Relaxed structures from a DFT study of a vacancy of Zn in ZnSe (F-43m)

They can include metastable forms and reference structures, such as a clean host or a free molecule. Learned potentials proposed many of the starting structures, and made any amorphous part.

A periodic cell (Se128Zn127), relaxed in DD-r2SCAN (15.6% exact exchange):
255
Lattice="-11.328 11.328 11.328 11.328 -11.328 11.328 11.328 11.328 -11.328" pbc="T T T"
Zn 11.215 8.55 -8.55
Se 9.903 7.079 -7.079
Se 9.856 12.686 -7.073
Zn 11.327 5.676 -5.676
Zn 16.992 5.657 -5.656
Zn 8.484 8.498 -5.681
Zn 8.459 14.142 -5.649
Se 4.26 4.253 -4.253
Se 9.921 4.255 -4.255
Se 15.561 4.252 -4.252
Se 12.744 7.096 -4.265
Se 9.913 9.919 -4.269
Se 7.079 7.084 -4.248
Se 4.236 9.906 -4.235
Se 7.054 12.739 -4.234
Se 4.236 15.601 -4.229
Zn 5.779 2.901 -2.901
Zn 11.336 2.84 -2.84
Zn 16.978 2.838 -2.837
Zn 2.821 5.63 -2.814
Zn 8.524 5.693 -2.842
Zn 14.152 5.679 -2.844
Zn 5.658 8.485 -2.828
Zn 11.33 8.511 -2.848
Zn 2.827 11.326 -2.821
Zn 8.496 11.321 -2.84
Zn 5.653 14.171 -2.82
Zn 2.832 17.002 -2.783
Se 4.46 1.465 -1.465
Se 9.929 1.419 -1.419
Se 15.561 1.419 -1.419
Se 1.419 4.19 -1.415
Se 7.128 4.282 -1.411
Se 12.745 4.259 -1.42
Se 18.382 4.254 -1.415
Se 4.241 7.064 -1.412
Se 9.927 7.101 -1.416
Se 1.41 9.91 -1.407
Se 7.077 9.907 -1.418
Se 4.245 12.745 -1.409
Se 9.898 12.745 -1.418
Se 1.409 15.577 -1.409
Se 21.28 1.345 -1.345
Zn 2.889 2.706 -0.104
Zn 19.809 2.737 -0.1
Zn 5.765 0 0
Zn 11.339 0 0
Zn 16.979 0 0
Zn 8.528 2.846 -0.001
Zn 14.157 2.839 -0.002
Zn 0.036 5.642 -0.018
Zn 5.642 5.631 -0.002
Zn 11.337 5.677 -0.003
Zn 16.972 5.665 -0.008
Zn 2.834 8.494 -0.005
Zn 8.484 8.488 0.001
Zn 5.668 11.328 0
Zn 11.316 11.328 0
Zn 2.834 14.162 0.006
Zn 8.484 14.168 0
Zn 0.036 17.014 0.019
Se 1.527 0.851 0.852
Se 21.28 -1.345 1.346
Se 9.928 -1.419 1.42
Se 15.561 -1.419 1.419
Se 7.131 1.432 1.433
Se 12.746 1.421 1.421
Se 18.385 1.416 1.416
Se 4.203 4.179 1.388
Se 9.93 4.264 1.424
Se 15.563 4.259 1.425
Se 1.409 7.079 1.409
Se 7.064 7.06 1.412
Se 12.744 7.094 1.423
Se 4.246 9.911 1.41
Se 9.898 9.911 1.418
Se 1.41 12.746 1.407
Se 7.077 12.748 1.419
Se 4.241 15.592 1.413
Se 1.419 18.466 1.415
Se 4.46 -1.465 1.466
Zn 2.888 -0.104 2.707
Zn 19.809 -0.1 2.737
Zn 11.336 -2.84 2.84
Zn 16.978 -2.838 2.838
Zn 8.528 -0.001 2.846
Zn 14.157 -0.002 2.84
Zn 5.661 2.82 2.82
Zn 11.337 2.838 2.838
Zn 16.982 2.824 2.825
Zn 2.832 5.654 2.783
Zn 8.492 5.663 2.832
Zn 14.158 5.682 2.84
Zn -0.011 8.495 2.827
Zn 5.653 8.485 2.821
Zn 11.317 8.501 2.833
Zn 2.827 11.33 2.821
Zn 8.496 11.335 2.84
Zn 0.002 14.177 2.818
Zn 5.658 14.171 2.829
Zn 2.821 17.026 2.815
Zn 5.779 -2.901 2.901
Zn -0.359 3.092 3.093
Se 1.419 -1.415 4.19
Se 4.203 1.388 4.179
Se 1.416 4.226 4.227
Se 7.072 4.24 4.24
Se 18.396 4.249 4.249
Se -1.427 7.07 4.239
Se 4.236 7.055 4.229
Se 1.416 9.905 4.234
Se 7.054 9.917 4.234
Se -1.401 12.744 4.227
Se 4.236 12.75 4.235
Se 1.416 15.593 4.232
Se 7.079 15.572 4.249
Se 4.26 -4.253 4.253
Se 9.921 -4.255 4.255
Se 15.561 -4.253 4.253
Se 7.128 -1.412 4.282
Se 12.745 -1.42 4.26
Se 18.382 -1.416 4.254
Se 9.93 1.424 4.264
Se 15.563 1.425 4.26
Se 12.748 4.261 4.261
Se 9.901 7.089 4.258
Se -4.264 9.917 4.268
Se 9.913 12.737 4.27
Zn 2.821 -2.814 5.63
Zn 0.036 -0.018 5.642
Zn 5.642 -0.002 5.631
Zn 2.83 8.488 5.646
Zn 8.459 8.514 5.65
Zn -2.804 14.17 5.635
Zn 2.824 14.172 5.649
Zn 11.327 -5.676 5.676
Zn 16.992 -5.657 5.657
Zn 8.524 -2.842 5.693
Zn 14.152 -2.844 5.679
Zn 11.337 -0.003 5.677
Zn 16.972 -0.008 5.665
Zn 2.832 2.783 5.654
Zn 8.492 2.832 5.663
Zn 14.158 2.84 5.682
Zn -5.667 5.671 5.672
Zn -0.009 5.669 5.669
Zn 5.661 5.656 5.657
Zn 11.319 5.659 5.659
Zn -2.836 8.496 5.665
Zn -5.686 11.33 5.697
Zn 0.009 11.331 5.651
Zn 5.644 11.336 5.663
Zn 8.484 14.158 5.681
Se -4.2 12.739 7.046
Se 9.903 -7.079 7.079
Se 12.744 -4.265 7.097
Se 7.079 -4.249 7.084
Se 4.241 -1.412 7.064
Se 9.927 -1.416 7.101
Se 1.408 1.409 7.08
Se 7.064 1.411 7.06
Se 12.744 1.423 7.094
Se -1.428 4.239 7.07
Se 4.236 4.229 7.055
Se 9.901 4.258 7.089
Se -4.256 7.088 7.088
Se 1.42 7.067 7.068
Se 7.068 7.079 7.079
Se 12.745 7.102 7.102
Se -7.125 9.94 7.149
Se -1.398 9.904 7.065
Se 4.235 9.903 7.069
Se 9.856 9.97 7.074
Se 1.417 12.748 7.069
Se 7.054 12.743 7.075
Zn 10.969 8.236 8.236
Zn 8.484 -5.681 8.498
Zn 5.658 -2.828 8.485
Zn 11.33 -2.849 8.511
Zn 2.834 -0.006 8.494
Zn 8.484 0 8.488
Zn -0.011 2.827 8.495
Zn 5.653 2.821 8.485
Zn 11.317 2.833 8.501
Zn 2.83 5.646 8.488
Zn 8.459 5.65 8.514
Zn -2.836 5.665 8.496
Zn -5.667 8.508 8.509
Zn 0.009 8.49 8.49
Zn 5.654 8.504 8.504
Zn -2.8 11.329 8.482
Zn 2.829 11.33 8.489
Zn 11.215 -8.551 8.551
Zn -8.439 11.432 8.622
Zn 8.481 11.428 8.591
Se 9.913 -4.27 9.92
Se 4.236 -4.235 9.907
Se 1.41 -1.407 9.91
Se 7.077 -1.419 9.908
Se 4.245 1.41 9.911
Se 9.898 1.418 9.911
Se 1.416 4.234 9.906
Se 7.054 4.234 9.917
Se -4.264 4.268 9.917
Se -7.125 7.149 9.941
Se -1.398 7.064 9.904
Se 4.235 7.068 9.903
Se -4.197 9.896 9.896
Se 1.418 9.907 9.907
Se 7.057 9.912 9.912
Se 9.856 7.073 9.97
Se -9.801 10.476 10.476
Zn 2.827 -2.821 11.326
Zn 8.496 -2.84 11.321
Zn 5.668 0 11.328
Zn 11.316 0 11.328
Zn 2.827 2.821 11.331
Zn 8.496 2.84 11.336
Zn -5.686 5.697 11.33
Zn 0.009 5.651 11.331
Zn 5.644 5.663 11.336
Zn -2.8 8.482 11.329
Zn 2.829 8.489 11.33
Zn -8.439 8.621 11.432
Zn 8.481 8.591 11.428
Se 9.856 -7.073 12.686
Se 7.054 -4.234 12.739
Se 4.245 -1.41 12.746
Se 9.898 -1.418 12.745
Se 1.41 1.407 12.746
Se 7.077 1.418 12.749
Se -1.401 4.227 12.744
Se 4.236 4.235 12.75
Se 9.913 4.269 12.737
Se -4.2 7.046 12.74
Se 1.417 7.069 12.748
Se 7.054 7.074 12.744
Zn 8.459 -5.65 14.143
Zn 5.653 -2.821 14.171
Zn 2.834 0.006 14.162
Zn 8.484 0 14.168
Zn 0.002 2.817 14.177
Zn 5.658 2.828 14.171
Zn -2.804 5.635 14.17
Zn 2.824 5.649 14.172
Zn 8.484 5.681 14.158
Se 4.236 -4.229 15.601
Se 1.408 -1.409 15.577
Se 4.241 1.412 15.592
Se 1.416 4.232 15.593
Se 7.079 4.249 15.572
Zn 2.832 -2.783 17.002
Zn 0.036 0.018 17.014
Zn 2.821 2.814 17.026
Se 1.419 1.415 18.466

A periodic cell (Se128Zn127, charge -1, net moment 1 μB), relaxed in DD-r2SCAN (15.6% exact exchange):
255
Lattice="-11.328 11.328 11.328 11.328 -11.328 11.328 11.328 11.328 -11.328" pbc="T T T"
Se 10.021 10.021 -9.968
Se 9.912 7.075 -7.077
Se 12.726 9.886 -7.079
Se 9.886 12.726 -7.079
Zn 8.492 8.492 -5.677
Zn 14.151 8.492 -5.67
Zn 8.491 14.152 -5.67
Se 9.91 9.911 -4.253
Se 9.912 4.246 -4.246
Se 15.575 4.246 -4.248
Se 7.078 7.078 -4.247
Se 12.742 7.075 -4.245
Se 4.245 9.913 -4.246
Se 7.075 12.743 -4.245
Zn 11.329 2.831 -2.832
Zn 8.493 5.663 -2.833
Zn 14.161 5.661 -2.832
Zn 5.662 8.494 -2.833
Zn 11.324 8.497 -2.837
Zn 2.83 11.329 -2.832
Zn 8.496 11.325 -2.837
Zn 5.661 14.161 -2.832
Se 9.911 1.414 -1.416
Se 15.582 1.413 -1.415
Se 7.078 4.244 -1.417
Se 12.744 4.246 -1.413
Se 18.402 4.251 -1.415
Se 4.244 7.078 -1.417
Se 9.91 7.079 -1.415
Se 1.414 9.912 -1.415
Se 7.078 9.911 -1.415
Se 4.245 12.745 -1.413
Se 1.413 15.583 -1.415
Se 4.25 18.403 -1.415
Zn 2.831 2.832 -0.076
Zn 19.862 2.768 -0.084
Zn 2.767 19.863 -0.084
Zn 5.647 0 0.001
Zn 11.331 -0.001 -0.001
Zn 17.024 0.001 0.002
Zn 8.495 2.832 0.001
Zn 14.169 2.828 -0.002
Zn 0 5.647 0.001
Zn 5.657 5.658 -0.006
Zn 11.329 5.664 0.001
Zn 16.993 5.657 -0.003
Zn 2.832 8.496 0.001
Zn 8.493 8.493 0.002
Zn 14.158 8.496 0.002
Zn -0.002 11.331 -0.001
Zn 5.664 11.33 0.001
Zn 11.326 11.327 0.004
Zn 2.827 14.169 -0.002
Zn 0.001 17.024 0.002
Zn 5.657 16.993 -0.003
Se 9.911 -1.416 1.414
Se 15.582 -1.415 1.414
Se 7.079 1.414 1.414
Se 12.744 1.417 1.417
Se 18.425 1.416 1.416
Se 4.23 4.231 1.408
Se 9.911 4.249 1.419
Se 15.576 4.246 1.419
Se 1.413 7.08 1.414
Se 7.072 7.073 1.418
Se 12.742 7.081 1.419
Se -1.416 9.912 1.414
Se 4.249 9.911 1.419
Se 9.909 9.909 1.419
Se 1.416 12.745 1.417
Se 7.08 12.742 1.419
Se -1.416 15.583 1.414
Se 4.245 15.577 1.419
Se 1.415 18.425 1.416
Se 1.473 1.474 1.474
Zn 11.329 -2.832 2.831
Zn 2.831 -0.077 2.832
Zn 19.862 -0.084 2.768
Zn 8.495 0.001 2.832
Zn 14.169 -0.003 2.828
Zn -0.077 2.832 2.832
Zn 5.661 2.826 2.826
Zn 11.332 2.835 2.835
Zn 17.009 2.815 2.816
Zn 2.825 5.662 2.826
Zn 8.498 5.668 2.839
Zn 14.162 5.661 2.833
Zn 0 8.496 2.832
Zn 5.667 8.498 2.839
Zn 11.328 8.498 2.842
Zn -2.833 11.329 2.831
Zn 2.834 11.332 2.835
Zn 8.497 11.329 2.843
Zn -0.003 14.169 2.828
Zn 5.66 14.162 2.833
Zn 2.815 17.009 2.816
Zn -0.085 19.863 2.768
Se 9.912 -4.246 4.246
Se 15.575 -4.248 4.246
Se 7.078 -1.417 4.245
Se 12.744 -1.414 4.246
Se 4.23 1.407 4.231
Se 9.911 1.419 4.25
Se 15.576 1.418 4.246
Se 1.407 4.231 4.231
Se 7.072 4.245 4.246
Se 18.405 4.247 4.247
Se -1.418 7.078 4.245
Se 4.245 7.073 4.246
Se 15.573 7.08 4.248
Se -4.247 9.913 4.246
Se 1.418 9.911 4.25
Se -1.414 12.745 4.246
Se 1.418 15.577 4.246
Se 7.079 15.574 4.248
Se 4.246 18.405 4.247
Se 18.402 -1.415 4.251
Se 12.739 4.255 4.255
Se 9.908 7.085 4.257
Se 7.084 9.908 4.257
Se 4.254 12.74 4.255
Zn 0 0 5.648
Zn 8.493 -2.834 5.663
Zn 14.161 -2.832 5.662
Zn 5.657 -0.006 5.658
Zn 11.329 0.001 5.665
Zn 16.993 -0.003 5.658
Zn 2.825 2.826 5.662
Zn 8.498 2.839 5.668
Zn 14.162 2.833 5.661
Zn -0.007 5.658 5.658
Zn 5.671 5.672 5.672
Zn 11.334 5.683 5.683
Zn 16.99 5.662 5.662
Zn -2.834 8.494 5.663
Zn 2.838 8.498 5.668
Zn 8.518 8.519 5.697
Zn 14.156 8.493 5.677
Zn 0 11.33 5.665
Zn 5.682 11.334 5.683
Zn -2.833 14.161 5.661
Zn 2.832 14.162 5.661
Zn 8.492 14.157 5.677
Zn -0.004 16.993 5.658
Zn 5.661 16.991 5.662
Se 9.912 -7.077 7.075
Se 7.078 -4.247 7.079
Se 12.742 -4.245 7.076
Se 4.244 -1.417 7.078
Se 9.91 -1.415 7.079
Se 1.413 1.414 7.08
Se 7.072 1.417 7.073
Se 12.742 1.419 7.081
Se -1.418 4.244 7.079
Se 4.245 4.245 7.073
Se 15.573 4.248 7.08
Se 9.908 4.257 7.085
Se -4.248 7.078 7.079
Se 1.417 7.073 7.073
Se 7.084 7.085 7.085
Se 12.735 7.099 7.099
Se -1.416 9.911 7.079
Se 4.256 9.908 7.085
Se 9.922 9.922 7.113
Se -4.246 12.743 7.076
Se 1.418 12.742 7.081
Se 7.098 12.736 7.099
Zn 8.492 -5.678 8.493
Zn 14.151 -5.67 8.492
Zn 5.662 -2.834 8.494
Zn 11.324 -2.837 8.497
Zn 2.832 0.001 8.496
Zn 8.493 0.002 8.494
Zn 0 2.832 8.496
Zn 5.667 2.839 8.499
Zn 11.329 2.842 8.498
Zn -2.834 5.663 8.494
Zn 2.838 5.668 8.499
Zn 8.518 5.697 8.519
Zn 14.156 5.676 8.493
Zn -5.678 8.492 8.492
Zn 0.001 8.493 8.494
Zn 5.696 8.519 8.519
Zn -2.838 11.325 8.497
Zn 2.842 11.329 8.498
Zn -5.671 14.152 8.492
Zn 5.676 14.157 8.493
Zn 11.4 8.585 8.585
Zn 8.584 11.401 8.585
Se 12.726 -7.08 9.887
Se 9.91 -4.253 9.911
Se 4.245 -4.247 9.913
Se 1.414 -1.416 9.912
Se 7.078 -1.415 9.911
Se -1.416 1.414 9.912
Se 4.249 1.419 9.911
Se 9.909 1.418 9.91
Se -4.247 4.246 9.913
Se 1.418 4.249 9.912
Se 7.084 4.257 9.909
Se -1.416 7.079 9.911
Se 4.256 7.085 9.909
Se 9.922 7.112 9.923
Se -4.254 9.911 9.911
Se 1.418 9.909 9.91
Se 7.112 9.922 9.923
Se -7.08 12.726 9.887
Se 10.02 -9.969 10.021
Se -9.969 10.021 10.021
Zn 8.496 -2.837 11.325
Zn 5.664 0.001 11.33
Zn -2.833 2.831 11.33
Zn 2.834 2.835 11.333
Zn 8.497 2.842 11.329
Zn 0 5.664 11.33
Zn 5.682 5.683 11.334
Zn -2.838 8.497 11.325
Zn 2.842 8.498 11.329
Zn 8.584 8.585 11.401
Se 9.886 -7.08 12.727
Se 7.075 -4.245 12.743
Se 4.245 -1.414 12.745
Se 1.416 1.417 12.745
Se 7.08 1.419 12.743
Se -1.414 4.246 12.745
Se 4.254 4.255 12.74
Se -4.245 7.075 12.743
Se 1.418 7.081 12.743
Se 7.098 7.099 12.736
Se -7.08 9.886 12.727
Zn 8.491 -5.67 14.152
Zn 5.661 -2.832 14.162
Zn 2.827 -0.003 14.169
Zn -0.003 2.828 14.169
Zn 5.66 2.833 14.162
Zn -2.833 5.661 14.162
Zn 2.832 5.661 14.162
Zn 8.492 5.676 14.157
Zn -5.671 8.492 14.152
Zn 5.676 8.493 14.157
Se 1.413 -1.415 15.583
Se -1.416 1.413 15.583
Se 4.245 1.418 15.577
Se 1.418 4.246 15.577
Se 7.079 4.248 15.574
Zn 0.001 0.001 17.024
Zn 5.657 -0.003 16.993
Zn 2.815 2.815 17.01
Zn -0.004 5.657 16.994
Zn 5.661 5.662 16.991
Se 4.25 -1.415 18.403
Se 1.415 1.416 18.425
Se 4.246 4.247 18.406
Zn 2.767 -0.084 19.863
Zn -0.085 2.768 19.863

A periodic cell (Se128Zn127, charge -2), relaxed in DD-r2SCAN (15.6% exact exchange):
255
Lattice="-11.328 11.328 11.328 11.328 -11.328 11.328 11.328 11.328 -11.328" pbc="T T T"
Se 9.991 9.991 -9.991
Zn 11.252 8.563 -8.564
Zn 8.563 11.251 -8.564
Se 9.916 7.08 -7.081
Se 7.081 9.916 -7.081
Zn 5.657 5.657 -5.658
Zn 11.322 5.672 -5.673
Zn 8.494 8.494 -5.68
Zn 5.672 11.322 -5.672
Se 12.745 7.082 -4.252
Se 9.913 9.913 -4.257
Se 7.082 12.745 -4.252
Se 4.245 4.244 -4.245
Se 9.913 4.246 -4.247
Se 15.575 4.249 -4.249
Se 7.079 7.079 -4.248
Se 4.247 9.913 -4.247
Se 4.249 15.575 -4.249
Zn 5.636 2.812 -2.812
Zn 11.327 2.831 -2.831
Zn 17.008 2.833 -2.834
Zn 2.812 5.636 -2.812
Zn 8.49 5.66 -2.832
Zn 14.159 5.667 -2.838
Zn 5.66 8.49 -2.832
Zn 11.324 8.499 -2.844
Zn 2.831 11.326 -2.831
Zn 8.499 11.324 -2.844
Zn 5.667 14.159 -2.838
Zn 2.833 17.008 -2.834
Se 4.226 1.414 -1.415
Se 9.909 1.415 -1.415
Se 15.585 1.414 -1.415
Se 1.414 4.225 -1.415
Se 7.076 4.245 -1.418
Se 12.746 4.247 -1.416
Se 4.245 7.076 -1.418
Se 9.912 7.08 -1.418
Se 1.415 9.909 -1.415
Se 7.08 9.912 -1.418
Se 4.247 12.745 -1.416
Se 1.414 15.584 -1.415
Zn 5.621 0 0
Zn 11.328 0 0
Zn 17.034 0 0
Zn 8.484 2.828 0.003
Zn 14.172 2.828 -0.004
Zn 0 5.621 0
Zn 5.655 5.655 0.006
Zn 11.328 5.664 0
Zn 2.829 8.484 0.003
Zn 8.497 8.496 0.001
Zn 0 11.328 0
Zn 5.664 11.328 0
Zn 2.829 14.171 -0.004
Zn 0 17.034 0
Zn 2.764 2.764 0.076
Se 1.337 1.337 1.337
Se 4.226 -1.415 1.414
Se 9.909 -1.416 1.415
Se 15.585 -1.415 1.414
Se 7.071 1.414 1.414
Se 12.746 1.415 1.415
Se 18.43 1.414 1.414
Se -1.415 4.225 1.414
Se 4.247 4.247 1.411
Se 9.91 4.247 1.415
Se 15.58 4.245 1.417
Se 1.414 7.071 1.414
Se 7.081 7.081 1.415
Se 12.743 7.08 1.418
Se -1.415 9.909 1.415
Se 4.247 9.91 1.415
Se 9.913 9.912 1.418
Se 1.415 12.746 1.415
Se 7.08 12.743 1.418
Se -1.415 15.584 1.414
Se 4.245 15.579 1.417
Se 1.414 18.43 1.414
Zn 5.636 -2.813 2.812
Zn 11.327 -2.831 2.831
Zn 17.008 -2.834 2.834
Zn 8.484 0.003 2.829
Zn 14.172 -0.004 2.829
Zn 2.764 0.076 2.764
Zn 0.076 2.764 2.764
Zn 5.648 2.833 2.833
Zn 11.329 2.831 2.831
Zn 17.019 2.812 2.812
Zn -2.812 5.636 2.812
Zn 2.833 5.647 2.833
Zn 8.496 5.667 2.838
Zn 14.166 5.66 2.831
Zn 0.003 8.484 2.829
Zn 5.668 8.496 2.838
Zn 11.331 8.499 2.844
Zn -2.831 11.326 2.831
Zn 2.831 11.329 2.831
Zn 8.499 11.331 2.844
Zn -0.004 14.171 2.829
Zn 5.66 14.165 2.831
Zn -2.834 17.008 2.834
Zn 2.812 17.019 2.812
Se 4.245 -4.245 4.245
Se 9.913 -4.247 4.247
Se 15.575 -4.249 4.249
Se 1.414 -1.415 4.226
Se 7.076 -1.418 4.245
Se 12.746 -1.416 4.247
Se -1.415 1.414 4.226
Se 4.247 1.411 4.247
Se 9.91 1.415 4.247
Se 15.58 1.417 4.245
Se -4.245 4.244 4.245
Se 1.411 4.247 4.247
Se 7.08 4.249 4.249
Se 12.743 4.246 4.247
Se -1.418 7.076 4.245
Se 4.249 7.08 4.249
Se -4.247 9.913 4.247
Se 1.415 9.91 4.247
Se -1.416 12.745 4.247
Se 4.247 12.742 4.247
Se -4.249 15.575 4.249
Se 1.417 15.579 4.245
Se 9.91 7.082 4.252
Se 7.082 9.91 4.252
Zn 2.812 -2.813 5.636
Zn 0 0 5.621
Zn -2.812 2.812 5.636
Zn 2.833 2.833 5.648
Zn 5.657 -5.658 5.657
Zn 11.322 -5.673 5.672
Zn 8.49 -2.832 5.66
Zn 14.159 -2.838 5.668
Zn 5.655 0.006 5.655
Zn 11.328 0 5.664
Zn 8.496 2.837 5.668
Zn 14.166 2.831 5.66
Zn -5.658 5.657 5.657
Zn 0.006 5.655 5.655
Zn 5.67 5.67 5.67
Zn 11.334 5.672 5.672
Zn -2.832 8.49 5.66
Zn 2.838 8.496 5.668
Zn 8.515 8.515 5.691
Zn -5.673 11.321 5.672
Zn 0 11.328 5.664
Zn 5.672 11.334 5.672
Zn -2.838 14.159 5.668
Zn 2.831 14.165 5.66
Se 9.916 -7.081 7.081
Se 12.745 -4.252 7.082
Se 7.079 -4.248 7.079
Se 4.245 -1.418 7.076
Se 9.912 -1.418 7.08
Se 1.414 1.414 7.071
Se 7.081 1.414 7.081
Se 12.743 1.417 7.08
Se -1.418 4.245 7.076
Se 4.249 4.249 7.08
Se 9.91 4.251 7.082
Se -4.248 7.079 7.079
Se 1.415 7.081 7.081
Se 7.083 7.083 7.083
Se 12.739 7.081 7.081
Se -7.081 9.916 7.081
Se -1.418 9.912 7.08
Se 4.252 9.91 7.082
Se 9.913 9.913 7.102
Se -4.252 12.745 7.082
Se 1.418 12.743 7.08
Se 7.081 12.739 7.081
Zn 8.494 -5.681 8.494
Zn 5.66 -2.832 8.49
Zn 11.324 -2.844 8.499
Zn 2.829 0.003 8.484
Zn 8.497 0.001 8.497
Zn 0.003 2.828 8.484
Zn 5.667 2.837 8.496
Zn 11.331 2.843 8.499
Zn -2.832 5.66 8.49
Zn 2.838 5.667 8.496
Zn 8.515 5.691 8.516
Zn -5.68 8.494 8.494
Zn 0.001 8.496 8.497
Zn 5.691 8.515 8.516
Zn -2.844 11.324 8.499
Zn 2.844 11.331 8.499
Zn 11.252 -8.564 8.563
Zn 11.404 8.563 8.563
Zn -8.564 11.251 8.563
Zn 8.563 11.404 8.563
Se 7.081 -7.081 9.916
Se 9.913 -4.257 9.913
Se 4.247 -4.247 9.913
Se 1.415 -1.416 9.909
Se 7.08 -1.418 9.912
Se -1.415 1.415 9.909
Se 4.247 1.415 9.91
Se 9.913 1.418 9.913
Se -4.247 4.247 9.913
Se 1.415 4.247 9.91
Se 7.082 4.251 9.91
Se -7.081 7.08 9.916
Se -1.418 7.08 9.912
Se 4.252 7.082 9.91
Se 9.913 7.102 9.913
Se -4.257 9.913 9.913
Se 1.418 9.912 9.913
Se 7.102 9.913 9.913
Se 9.991 -9.991 9.991
Se -9.991 9.991 9.991
Zn 8.563 -8.564 11.252
Zn 5.672 -5.673 11.322
Zn 2.831 -2.832 11.327
Zn 8.499 -2.844 11.324
Zn 0 0 11.328
Zn 5.664 0 11.328
Zn -2.831 2.831 11.327
Zn 2.831 2.831 11.329
Zn 8.499 2.843 11.331
Zn -5.673 5.672 11.322
Zn 0 5.664 11.328
Zn 5.672 5.672 11.334
Zn -2.844 8.499 11.324
Zn 2.844 8.499 11.331
Zn -8.564 8.563 11.252
Zn 8.563 8.563 11.404
Se 7.082 -4.252 12.745
Se 4.247 -1.416 12.746
Se 1.415 1.415 12.746
Se 7.08 1.417 12.743
Se -1.416 4.247 12.746
Se 4.247 4.246 12.743
Se -4.252 7.082 12.745
Se 1.418 7.08 12.743
Se 7.081 7.08 12.739
Zn 5.667 -2.838 14.159
Zn 2.829 -0.004 14.172
Zn -0.004 2.828 14.172
Zn 5.66 2.831 14.166
Zn -2.838 5.667 14.159
Zn 2.831 5.66 14.166
Se 4.249 -4.249 15.575
Se 1.414 -1.415 15.585
Se -1.415 1.414 15.585
Se 4.245 1.417 15.58
Se -4.249 4.249 15.575
Se 1.417 4.245 15.58
Zn 2.833 -2.834 17.008
Zn 0 0 17.034
Zn -2.834 2.833 17.008
Zn 2.812 2.812 17.019
Se 1.414 1.414 18.43
